Computed values

Compound, Symmetry, Theory, ΔHf [eV atom⁻¹]
Mg₂AuN, R3m, PET-OMAD-S (machine-learned potential), -0.61
Y₆InAgZn₄, I4/mmm, vdW-DF2, -0.40
Ba₂AgAu, P3m1, PBEsol, -0.26
MgNi2Cu3, P6/mmm, PET-OMat-S (machine-learned potential), -0.03